| crystal | symmetry | system | theory | remark | E_vac − EF [eV] |
|---|---|---|---|---|---|
| CaPd4Bi2(100) | P42/mnm, No. 136 | 12.0-Å-thick slab | hybrid DFT (HSE06) | - | 3.67 |
| RbCrI3(100) | C2/m, No. 12 | 13.6-Å-thick slab | DFT (r2SCAN) | doubtful: the cell's symmetry or starting geometry may have kept it from a lower structure | 3.84 |
| Ag3Sn | - | (0001) film, about 7 Å thick, with In for the outermost Sn | DFT (LDA) | - | 4.76 |
| TiNb(110) | P4/nmm, No. 129 | 9.2-Å-thick slab | DFT (r2SCAN) | - | 4.58 |
| Mg4Zr5(100) | I4/mmm, No. 139 | 18.8-Å-thick slab | DFT (r2SCAN) | - | 3.28 |
| LaSn | - | (001) film, about 13 Å thick | vdW-DF3-opt1 | - | 3.35 |
| Y2ScGe2(101) | P4/mbm, No. 127 | 9.1-Å-thick slab | DFT (r2SCAN) | - | 3.26 |
| FePt2Ni2(11-20) | R3m, No. 160 | 6.6-Å-thick slab | DFT (r2SCAN) | - | 4.62 |